GGA-PBEsol gives bulk diffusion of Ge in Ru (remark: the same calculation in r2SCAN missed its lab check) an activation energy including any defect formation of 4.74 eV.